According to r2SCAN meta-GGA, CePa<sub>2</sub>O<sub>7</sub> (R-3m, No. 166) has an average Bader volume per Ce atom of 14.9 Å³, an average Bader volume per Pa atom of 15.1 Å³ and an average Bader volume per O atom of 12.9 Å³.

At the r2SCAN+rVV10 level, Cs<sub>2</sub>Mg<sub>2</sub>S<sub>3</sub> (C2/m, No. 12) shows an average Bader volume per Cs atom of 37.7 Å³, an average Bader volume per Mg atom of 6.3 Å³ and an average Bader volume per S atom of 38.8 Å³.

At the r2SCAN meta-GGA level, Ba<sub>2</sub>Pt<sub>2</sub>Au (C2/c, No. 15) shows an average Bader volume per Ba atom of 25.1 Å³, an average Bader volume per Pt atom of 26.2 Å³ and an average Bader volume per Au atom of 27.4 Å³.

At the r2SCAN+rVV10 level, C<sub>16</sub>H<sub>12</sub>F<sub>5</sub>NO<sub>2</sub> (P2<sub>1</sub>, No. 4) shows an average Bader volume per C atom of 9.1 Å³, an average Bader volume per H atom of 6.2 Å³, an average Bader volume per O atom of 15.2 Å³, an average Bader volume per N atom of 13.0 Å³ and an average Bader volume per F atom of 15.4 Å³.

At the r2SCAN meta-GGA level, Rh<sub>3</sub>Sn (I4/mmm, No. 139) shows an average Bader volume per Rh atom of 15.4 Å³ and an average Bader volume per Sn atom of 14.3 Å³.

At the r2SCAN meta-GGA level, YZr<sub>5</sub>Ru<sub>6</sub> (Cmmm, No. 65) shows an average Bader volume per Y atom of 13.3 Å³, an average Bader volume per Zr atom of 13.2 Å³ and an average Bader volume per Ru atom of 22.1 Å³.

At the r2SCAN+rVV10 level, C24H26Cl2CoN4O16 (P-1) shows an average Bader volume per N atom of 9.3 Å³, an average Bader volume per H atom of 5.0 Å³, an average Bader volume per Co atom of 9.1 Å³, an average Bader volume per C atom of 10.0 Å³, an average Bader volume per O atom of 16.2 Å³ and an average Bader volume per Cl atom of 5.5 Å³.

At the r2SCAN meta-GGA level, MgAu<sub>6</sub>Sb (P4/mmm, No. 123) shows an average Bader volume per Mg atom of 5.5 Å³, an average Bader volume per Au atom of 20.4 Å³ and an average Bader volume per Sb atom of 20.1 Å³.